CoV2O6 (C2/m) by PBE -> calculated highest occupied to lowest unoccupied eigenvalue gap 0.051 eV
WMoSTe₃ (P3m1), Wᵢ×, supercell of 24 atoms by rSCAN -> calculated highest occupied to lowest unoccupied eigenvalue gap 0.000 eV
In₂PAs (P4̄m2), V_As×, supercell of 32 atoms by r2SCAN -> calculated highest occupied to lowest unoccupied eigenvalue gap 0.000 eV
stannite-type Cu₂ZnGeTe₄, Au_Zn, 1-in-4 replacement by PBEsol -> calculated highest occupied to lowest unoccupied eigenvalue gap 0.000 eV
Ta₂O₅ (Pmmn), N_O (site 3 of 3), with 5% nitrogen by PBEsol -> calculated highest occupied to lowest unoccupied eigenvalue gap 0.843 eV
WMoS₄ (P3̄m1), Moᵢ×, supercell of 48 atoms by PBE (remark: doubtful: the moment doesn't fit the electron count, so bands are partly filled on this k-mesh) -> calculated highest occupied to lowest unoccupied eigenvalue gap 0.000 eV
Nb₂O₅, V_Nb× (5-fold site) in a sheet, supercell of 28 atoms by HSE06 -> calculated highest occupied to lowest unoccupied eigenvalue gap 0.722 eV, total spin moment per cell 3 μ_B, highest spin magnetic moment among all atomic sites 0.688 μ_B
Hg2STe (P-4m2), P substituting for S, under -0.5% of biaxial strain in the (001) plane, 1 in 8 by PBE -> calculated highest occupied to lowest unoccupied eigenvalue gap 0.000 eV